PBE gives silver indium oxide (AgInO3) (No. 160) an electronic DOS in a window of about ±0.2 eV centered on the Fermi energy of 0.313 states/eV per atom.
PW91 gives palladium nickel silicide (PdNiSi2) (No. 26) an electronic DOS in a window of about ±0.2 eV centered on the Fermi energy of 0.261 states/eV per atom.
PBEsol gives Fe5Co4Mn intermetallic (No. 123) an electronic DOS in a window of about ±0.2 eV centered on the Fermi energy of 0.959 states/eV per atom, a spin polarisation in the vicinity of the Fermi level of -23.66 % and a highest spin moment of any atom of 2.681 Bohr magnetons.
WC gives Sr2ZrNbO6 (P4/mmm) an electronic DOS in a window of about ±0.2 eV centered on the Fermi energy of 0.209 states/eV per atom.